When MgTaPt$_{2}$ (P4/mmm) is calculated with DFT (r2SCAN), the electronic DOS in a window of about ±0.2 eV centered on the Fermi energy is 0.345 states/eV per atom, the mean Fermi speed is 6.884 10⁵ m/s, the G$_{VRH}$ is 93.50 GPa, the aggregate Young's modulus Y (VRH) is 238.5 GPa, the VRH Poisson's ratio is 0.275 and the longitudinal sound velocity v$_{l}$ (polycrystalline) is 4.395 km s⁻¹.

When RbLi2BiBr3Cl3 (P1) (-0.5% biaxial strain in the (100) plane) is calculated with DFT-PBEsol, the total (electronic + ionic) dielectric constant is 9.1.

When CdPb$_{3}$S$_{3}$Se (R3m) is calculated with SOGGA, the formation enthalpy is -0.33 eV/atom.

We ran hybrid DFT (HSE06) on TaTiW$_{6}$ (P4/mmm) (remark: doubtful) and found that its electronic DOS in a window of about ±0.2 eV centered on the Fermi energy is 0.521 states/eV per atom.